{"compound": "Bi_Ba substitutional defect at the 180° DW on (100) in tetragonal BaTiO3", "system": "with a and b clamped to SrTiO3, charge +1, defect at (0, 0, 0) of the non-polar parent's cell, one defect per 65 Å² of wall", "method": "r²SCAN on r²SCAN+rVV10 geometries", "remark": "not checked against measurements; the defect partly reverses its neighbours; uncorrected for its images' field, which can attract the wall", "defect–wall interaction energy, with attraction counted as positive [eV]": 0.001, "energy difference between the two domains (absolute value) [eV]": 0.000}